At the DFT-r2SCAN level, Pb2SnTiO6 (space group Fm-3m) (+1.5% biaxial strain in the (001) plane) shows a calculated density of 8.552 g/cm^3, a ⟨d$_{NN}$⟩ of 2.149 Å, a smallest first-neighbour distance of oxygen of 1.934 Å, a first-shell O bond distance (max.) of 2.078 Å and an ε$_⊥$ (normal to the (001) plane) of -1.107 %.